First-principles data

Compound & Case & Functional & Remark & Quadrupole coupling C_Q of ¹⁷O [MHz] \\
\hline
gallium zinc oxide (amorphous, 5 Ga per 1 Zn) & O atom (bonded to 2 Ga; 3.06 Å from the defect) at interstitial H (charge -1; as H on metal; nearest metals Ga at 1.7 Å, Ga at 1.8 Å, Ga at 2.8 Å, Ga at 3.0 Å and Ga at 3.6 Å) & LAK on r2SCAN geometries & such values missed their lab check; a learned potential made the glass; usually not the lowest form at this charge; includes a lasting rearrangement of the glass; the sign means little, as η is near 1 & -4.13 \\